| Crystal | Case | Functional | Remark | Isotropic hyperfine interaction with the ²⁹Si nucleus [MHz] | A_dip(²⁹Si) (A∥ = A_iso + 2A_dip) [MHz] |
|---|---|---|---|---|---|
| 4H-silicon carbide | complex formed by aluminum incorporated on the silicon sublattice and fluorine incorporated on the carbon sublattice, 4H polytype, charge +1, spin 1/2, on the hexagonal site of Si and the quasi-cubic site of C, about Cs symmetry, nucleus: Si with 4 C at 1.87 to 1.91 Å, 2.89 Å from the atom with the most spin, mean of 2 alike | DD-PBE0 on HSE06 geometries | this charge is never the stable one; the isotropic part lacks core polarization | -26.6 | -1.16 |